Computed values

DFT (PBEsol) predicts that cesium sulphate (Cs2SO4) (#62) has a highest zone-center phonon frequency with LO-TO splitting of 1128 1/cm.